DFT results

otherwise pristine 2×1-reconstructed silicon (001) surface, band of the bend of GeH bonded to Ge and two Si (4 modes per cell) at the reacting site before the step H* + H* → H2(g) (at the two atoms of one dimer (Ge-H and Ge-H)), 2.4 nm² supercell / PBEsol (remark: not checked against measurements) / out-of-plane IR intensity per cell: 0.1 km/mol
dried amorphous SiO2 surface exposing strained silicon atoms and bearing 1.4 free OH groups per square nanometer, band of the rock of CH3 bonded to Si (mixed with the antisymmetric Si-C stretch of CH3 bonded to Si; the 3rd highest in wavenumber of 3 such; 3 modes per cell) at the reacting site after the step O-H* + SiMe3(NMe2) → O-SiMe3* + HNMe2, 1.5 nm² supercell / rev-vdW-DF2 (remark: not checked against measurements; one small patch, and a learned potential made the glass; the product may have lower forms) / out-of-plane IR intensity per cell: 1.6 km/mol
β-Si3N4(0001) (NH2: 6.0 nm⁻², NH: 6.0 nm⁻²), band of the scissor of NH2 bonded to Si (3 modes per cell) at the reacting site before the step N-H* + Hf(OMe)4 → N-Hf(OMe)3* + MeOH, 1.5 nm² supercell / rev-vdW-DF2 (remark: not checked against measurements) / out-of-plane IR intensity per cell: 87 km/mol